Calculated properties

compound  symmetry  theory  atomic volume [Å³ per atom]
CrBiCl6  P63  r2SCAN+U+rVV10  27.9
Ba2Ca2Bi2O  I4/mmm  r2SCAN+rVV10  31.0